{"compound": "carborundum (SiC)", "space_group": "No. 194", "system": "(10-10) facet, slab thickness = 9.9 Å", "measured": "SiC (hexagonal, P63mc): mean surface energy 3 J/m²", "method": "DFT (PBE)", "remark": "doubtful: it includes the strain energy of another functional's geometry", "surface energy per unit area [J/m^2]": 2.98}